r²SCAN+rVV10 predicts that the reaction C3H9Si* + H2O → C3H10OSi + H* at a full inhibitor layer of (dimethylamino)trimethylsilane (bound by SiMe3(NMe2) + H* → SiC3H9* + C2H7N; 0.7 per nm²) on methylated amorphous SiO2 (a model of SiOCH), with 2.8 Si-CH3 and 1.4 OH per nm² (1.45 nm² cell) (remark: one patch of a glass that a learned potential made; the slab may have a lower form) has a transition-state Bader charge of the reacting Si atom of 3.02 e and a transition-state Bader charge of the reacting H atom of 0.66 e.

r²SCAN+rVV10 predicts that the reaction W(CO)6 → WC6O6* (in which the surface's Si-N bond parts) on NH₂/NH-terminated amorphous Si₃N₄ (4.3 NH₂/nm², 4.3 NH/nm²) (in-plane cell area 1.16 nm²) (remark: one patch of a glass that a learned potential made; the slab has a lower form) has a transition-state Bader charge of the reacting Si atom of 3.13 e, a transition-state Bader charge of the reacting N atom of -1.70 e, a transition-state Bader charge of the reacting C atom of 0.91 e and a transition-state Bader charge of the reacting O atom of -1.24 e.